Calculated properties

Task: estimate the r2SCAN+rVV10 result for polar o-ZrO2 co-doped on the cation sublattice with Gd (3.12%) and Ta (3.12%) (unstressed, one Zr30GdTaO64 special quasi-random structure, single-domain, long axis labelled 1, positive 3 along the polarization relative to the fluorite parent phase) (remark: not checked against measurements).
Answer: stiffness tensor element c11 366 GPa, stiffness tensor element c22 383 GPa, stiffness tensor element c33 367 GPa, stiffness tensor element c23 125 GPa, stiffness tensor element c13 108 GPa and stiffness tensor element c12 143 GPa

Task: estimate the rev-vdW-DF2 result for the (112) slab of tetragonal MoSi2 with one Zr atom substituted at the Mo site 3.1 Å below its Si-terminated surface (remark: this method missed its lab check on pure metals).
Answer: energy to replace one molybdenum atom with zirconium using the elemental solids as reservoirs 0.61 eV and solute segregation energy (zero at the corresponding site 5.0 Å deep, negative where this site is more stable) -0.44 eV